## HfP2O7 [P21]
HSE results
theoretical minimum direct energy gap: 7.44 eV
theoretical E_g^SOC: 7.27 eV

## (112)-oriented SnNi2Sc2Te surface [P-4m2], no spin
r2SCAN+rVV10 results
surface formation energy: 1.65 J m⁻²

## Sn2PtTl2Cs2Te9 [Fmmm]
r2SCAN+rVV10 results
atomic volume: 35.2 Å³ per atom

## Re3C [R-3c]
Meep, on r2SCAN results
WGP ER (λ = 365 nm): 40.7 dB
WGP transmittance at 365 nm: 63 %

## ordered Hg0.5Cd0.25Zn0.25Se [I-42m]
r2SCAN+rVV10 results
B_0: 57 GPa

## AlFe4CuS8 [R3m]
r2SCAN+DMFT at 600 K with no U on the anions and a fixed double counting, paramagnetic, from the conductivity under 0.5 eV results
plasma energy ħω_p from σ_1(ω) below 0.5 eV in dynamical mean-field theory: 2.88 eV

## BaBr2O6 [Pa-3]
DD-r2SCANH with spin-orbit coupling results
theoretical E_gap: 6.17 eV

## Ni4NaO5 [C2/m]
r²SCAN results
maximum local magnetic moment: 1.58 μB
magnetisation μ_0M: 0.00 T
abs(P(E_F)): 0.00 %
energy gain of the FM state over the most stable alternative spin configuration: -62 meV per magnetic atom

## SnF3 [C2/c]
r2SCAN+rVV10 results
atomic volume: 14.7 Å³ per atom

## CaDy3Ni6P6O2 [Pmma]
Meep, on r2SCAN results
WGP ER (λ = 193 nm): 33.6 dB
WGP transmittance at 193 nm: 27 %

## Li5Sn2 [R-3m]
r²SCAN results
second-highest principal plasma energy divided by the highest: 1
solar-weighted absorptance of a planar surface: 54 %
visible light transmittance of a film 10 nm thick: 34 %
Q_LSP (−ε′/ε″) at 800 nm: 0.00
reflectance (800 nm): 39 %
800 nm reflectivity contrast between light polarizations: 14 points

## Sn6Fe2Mn4Er [Cmm2]
r²SCAN results
B_0: 77 GPa

## ordered CsInTe0.5S1.5 [C2/c]
r2SCAN+rVV10 results
ρ: 4.37 g cm⁻³
decomposition energy (negative if stable): 41 meV/atom
cohesion energy: 3.42 eV atom⁻¹

## Al4AgNaK2S8 [P21/c], temperature: 300
Boltzmann equation in PET-MAD, on a structure that the potential relaxed and DFT didn't results
mean LTC at room temperature (phonon Boltzmann equation, machine-learned force field): 0.71 W/m-K
largest eigenvalue of the κ_l tensor at room temperature (MLIP + BTE): 0.81 W/m-K
lowest directional lattice thermal conductivity at room temperature from the Boltzmann transport equation with a machine-learning interatomic potential: 0.56 W/m-K
ratio of maximum to minimum directional lattice thermal conductivity at room temperature from the Boltzmann transport equation with a machine learning interatomic potential: 1.45
mean lattice contribution to the thermal conductivity at room temperature with all elements monoisotopic (Boltzmann equation, machine-learnt potential): 0.71 W/m-K
phonon ⟨Γ/ω⟩ at room temperature (MLIP, BTE): 4.78 %

## ordered Mg0.5Zn0.5S [Pna21]
HSE results
magnetic moment: 0.00 Bohr magnetons per atom

## V3Mn2Pb2NaO12 [I-42d]
Boltzmann equation in r2SCAN+U results
remark: without scattering by spins
ratio of maximum to minimum directional lattice thermal conductivity at room temperature from the Boltzmann transport equation with r2SCAN+U: 1.01
lowest directional κ_L at room temperature (r2SCAN+U, phonon BTE): 1.05 W/m-K
Tr(κ_ph)/3 at room temperature from the phonon Boltzmann equation at the r2SCAN+U level: 1.05 W/m-K